Calculated properties

At the r2SCAN meta-GGA level, a neutral vacant Al site (Vac<sub>Al</sub>) (next to 1 Ag, 2 Al, 3 Cu and 6 Ti) in Al<sub>4</sub>Cu<sub>3</sub>AgTi<sub>4</sub> (Amm2) (cell size N<sub>atoms</sub> = 36) shows a density of states within about 0.4 eV of the Fermi energy of 0.551 states/eV per atom, a spin polarization P close to the Fermi level of 2.07 % and a maximum site-projected spin moment of 1.244 μB.